First-principles data

TiIrZn2 (space group F-43m) by r2SCAN+SOC -> formation enthalpy -0.5 eV atom⁻¹
ordered Cd<sub>0.4</sub>Zn<sub>0.6</sub>Te (space group Cm, monoclinic), point defect Ga<sub>Cd</sub> (site 2 of 2), 1 in every 6 substituted by LDA (remark: doubtful: it includes the strain energy of another functional's geometry) -> ΔE<sub>sub</sub> 1.0 eV
Cs<sub>2</sub>NbSBr<sub>5</sub> (space group I4mm, tetragonal), point defect P<sub>S</sub>, 1 in every 4 substituted by r²SCAN -> total magnetic moment per cell 1 Bohr magnetons, largest single-site spin moment (m<sub>max</sub>) 0.395 Bohr magnetons
B2 PdCu (space group Pm-3m), Au substituting for Pd, 1 in 16 by HSE06 -> ΔE<sub>sub</sub> -0.1 eV
Y<sub>2</sub>Pt<sub>3</sub>AuAl<sub>4</sub> (space group P-4m2, tetragonal), point defect Au<sub>i</sub><sup>0</sup>, periodic cell with 30 atoms by HSE06 -> DOS near E<sub>F</sub> (about ±0.4 eV) 0.406 states/eV per atom
TiMo<sub>3</sub> (space group Immm, orthorhombic), (010) slab, d<sub>slab</sub> = 8.8 Å by PBEsol -> work function Φ 4.6 eV
In<sub>7</sub>NP<sub>6</sub> (space group Imm2, orthorhombic), point defect P<sub>In</sub><sup>0</sup> (site 4 of 4), 28-atom cell, chemical potentials of the pure elements by mBEEF (remark: doubtful: it includes the strain energy of another functional's geometry) -> E<sub>f</sub> 1.6 eV
Ti<sub>4</sub>CoZn<sub>3</sub> (space group P4/mmm, tetragonal), point defect V<sub>Ti</sub><sup>0</sup> (next to 4 Co, 6 Ti and 4 Zn), periodic cell with 32 atoms by PBEsol -> DOS near E<sub>F</sub> (about ±0.4 eV) 0.941 states/eV per atom
Sc5TiAs6 (space group C2/m), neutral Sc vacancy (site 2 of 3), 36-atom cell, from the pure elements by r²SCAN (remark: doubtful) -> E<sub>f</sub> 4.5 eV
brownmillerite-type Ca<sub>2</sub>Al<sub>2</sub>O<sub>5</sub>, point defect Pt<sub>Ca</sub>, 1 in every 8 substituted by r2SCAN0 -> calculated maximum bandgap in the neighbourhood of the Fermi energy 4.842 eV, calculated occupied-unoccupied gap 4.842 eV
SrIn5 (space group P6/mmm) by PBEsol -> DOS near E<sub>F</sub> (about ±0.2 eV) 0.485 states/eV per atom
BSe, sheet by r²SCAN -> electron affinity χ 2.9 eV
Sc<sub>2</sub>BiSbTe<sub>6</sub> (space group Pm, monoclinic) by rVV10 -> lowest optical-branch frequency at the BZ center (negative for an imaginary mode) 39.33 cm^-1
Cd<sub>2</sub>Zn<sub>2</sub>S<sub>3</sub>Se (space group Fmm2, orthorhombic), point defect V<sub>S</sub><sup>0</sup> (site 2 of 2), periodic cell with 32 atoms by HSE06 -> calculated maximum bandgap in the neighbourhood of the Fermi energy 1.969 eV, calculated occupied-unoccupied gap 1.969 eV
CaPd3S4 (space group Pm-3n), N substituting for S, 1 in 16 by SOGGA (remark: doubtful: the moment doesn't fit the electron count, so bands are partly filled on this k-mesh) -> total magnetic moment per cell 0.852 Bohr magnetons, largest single-site spin moment (m<sub>max</sub>) 0.322 Bohr magnetons
LiCdPSe4 (space group I-4), (100) surface, 15.4 Å film by LDA -> electron affinity χ 4.0 eV
LuCo<sub>3</sub>B<sub>2</sub> (space group P6/mmm, hexagonal), point defect H<sub>i</sub><sup>0</sup>, periodic cell with 36 atoms by r²SCAN -> DOS near E<sub>F</sub> (about ±0.4 eV) 0.509 states/eV per atom
NbIn (space group I4/mmm), Ga substituting for In, 1 in 12 by PBEsol -> ΔE<sub>sub</sub> -0.2 eV
FeNi<sub>2</sub>W (space group P4/mmm, tetragonal) by vdW-DF2 -> DOS near E<sub>F</sub> (about ±0.4 eV) 0.763 states/eV per atom
ordered Ga<sub>0.4</sub>Al<sub>0.6</sub>P (space group I-4m2, tetragonal), point defect S<sub>P</sub> (site 1 of 3), 1 in every 25 substituted by r²SCAN (remark: doubtful) -> ΔE<sub>sub</sub> 0.4 eV
LaZn<sub>5</sub>Ga<sub>2</sub> (space group Immm, orthorhombic) by r²SCAN -> DOS near E<sub>F</sub> (about ±0.2 eV) 0.275 states/eV per atom
HfMoFe4 (space group F-43m), neutral Mo-on-Hf antisite, 24-atom cell by LDA -> DOS near E<sub>F</sub> (about ±0.4 eV) 1.472 states/eV per atom, spin polarization near the Fermi level -0.10 %, total magnetic moment per cell 12.03 Bohr magnetons, largest single-site spin moment (m<sub>max</sub>) 1.240 Bohr magnetons
Rb<sub>2</sub>KTa<sub>2</sub>NbO<sub>9</sub> (space group P3m1, trigonal) by HSE06 -> calculated VBM–CBM gap 3.9 eV
CuIn<sub>5</sub> (space group I4/mcm, tetragonal), point defect Pt<sub>Cu</sub>, 1 in every 4 substituted by r²SCAN (remark: doubtful) -> ΔE<sub>sub</sub> -1.7 eV